Zr3O [P6322, #182], +1% biaxial strain in the (10-10) plane
functional: PBE
remark: doubtful: the average over energy may be far from the value at the Fermi level itself, and can even change the other way
D(E) averaged from about 0.2 eV below to about 0.2 eV above E_F: 0.715 states/eV per atom

HfZrTaN3 [P3m1, #156]
functional: SevenNet-0 (machine-learned potential)
remark: without LO-TO splitting
top zone-centre optical mode: 510 1/cm

Mn3Ni3SbP2 [P-6, #174]
functional: LDA
D(E) averaged from about 0.2 eV below to about 0.2 eV above E_F: 0.715 states/eV per atom
near-E_F spin polarization: -61.76 %
highest spin magnetic moment among all atomic sites: 2.248 Bohr magnetons

CaMoO3 [Cmcm, #63], -4.5% biaxial strain in the (001) plane
functional: PET-OMat-S (machine-learned potential)
remark: doubtful: it relaxed to a cell whose proportions differ from the given one's by over 8%
strain energy per atom: 46.05 meV/atom
⟨σ_∥⟩ (tension positive): -14.10 GPa